{"compound": "C at the Σ13(510)[001] symmetric tilt GB in bcc W", "system": "at interstitial sites, 3.91 atoms nm⁻² of solute", "method": "LAK + Landauer transport", "remark": "the same calculation in r2SCAN missed its lab check on pure metals' clean boundaries; may not be converged", "specific resistance added to the clean boundary's [fΩ m²]": 0.781, "specific resistance [fΩ m²]": 1.64, "mean electron reflection probability [%]": 55.9, "Landauer conductance per area [×10¹⁵ S/m²]": 0.3416}